Simulation summary

1. an O vacancy with added S near the interface of amorphous Al2O3 on amorphous InGaZnO4, 0.4 Å into the amorphous Al2O3 from interface 2: TASK (remark: one site in one model; one charge is only metastable; the glass itself may hold the carrier; a nearby site is lower; a lower state of another sort isn't counted; includes a wider rearrangement of the stack; the same calculation in HSE06 missed its lab check) thermodynamic charge-state transition energy (+2/+1) measured from the valence band top of amorphous InGaZnO4 2.96 eV
2. H_i point defect near the interface of a-SiO2 on a-InGaZnO4, 4.0 Å inside a-InGaZnO4 from interface 2, coordinated by 1 O (q = +1) or 1 Ga (q = -1): TASK (remark: one site in one model; a metastable level in HSE06; the glass itself may hold the carrier; the same calculation in HSE06 missed its lab check) thermodynamic charge-state transition energy (0/-1) measured from the valence band top of amorphous InGaZnO4 0.49 eV